Computed values

Formula  Space group  System  Theory  Result  lab value
N3NbTa2  P-6  (0001)-plane biaxial strain: -3.6%  GGA-PBE  out-of-plane strain normal to (0001) 2.003 %  -
beta-cristobalite silica  Fd-3m  (110)-plane biaxial strain: -1%  GGA-PBE  volumetric mass density 1.944 g/cm^3; avg. NN distance rNN 1.608 angstrom; minimum first-shell coordination distance d_min of Si 1.606 angstrom; maximum first-shell Si–neighbour separation r_max 1.613 angstrom; out-of-plane strain normal to (110) 0.869 %  unstrained SiO2 (α-cristobalite (high-temperature form), Fd-3m): density 2.22 g/cm³
CoFeMn2  Fm-3m  -  GGA-PBEsol  electronic DOS in a window of about ±0.2 eV centered on the Fermi energy 0.989 states/eV per atom; mean Fermi speed 2.677 10⁵ m/s; spin polarisation in the vicinity of the Fermi level 76.03 %; polycrystalline shear modulus in the Voigt-Reuss-Hill approximation 106.3 GPa; VRH Young's modulus 277.3 GPa; elastic stiffness c11 313.6 GPa  -
Cd2Mg6S5Se3  P3m1  (0001)-plane biaxial strain: -1.5%  mBJ  hole effective mass (harmonic mean over directions) 0.602 m0  -
WMoSe4  -  sheet, +2.25% uniaxial strain along a shortest lattice vector, other dimensions held  revPBE  hole effective mass (harmonic mean over directions) 0.513 m0  -
Co3RuSi4  R3  (0001)-plane biaxial strain: +1%  GGA-PBEsol  electronic DOS in a window of about ±0.2 eV centered on the Fermi energy 0.618 states/eV per atom; spin polarisation in the vicinity of the Fermi level -40.25 %; largest atomic spin magnetic moment 0.250 μB; E_strained − E_unstrained 2.865 meV per atom; average in-plane normal stress (+ tensile, − compressive) 3.840 GPa  -
InTe  -  sheet  HSE06@PBE  E_vac − E_CBM 3.5 eV  -
zirconium ditelluride  -  2D form  GGA-PBEsol  electronic DOS in a window of about ±0.2 eV centered on the Fermi energy 0.328 states/eV per atom; average two-dimensional elastic modulus E2D 40.16 N/m  -
HfS6SnZr  P3m1  -  r²SCAN+D3(BJ)  enthalpy of formation -1.4 eV per atom  -
Mg2Zn3O5  R3m  -1.5% biaxial strain in the (11-20) plane  rigid-ion Morse (force field)  volume per atom 12 Å3/atom  -
Mo2N8NbTaZr4  Fmm2  (001)-plane biaxial strain: +1%  GGA-PBE  electronic DOS in a window of about ±0.4 eV centered on the Fermi energy 0.345 states/eV per atom  -
B2 ruthenium monosilicide  -  -  PET-OMAD-S (machine-learned potential)  bulk modulus B 250 GPa  -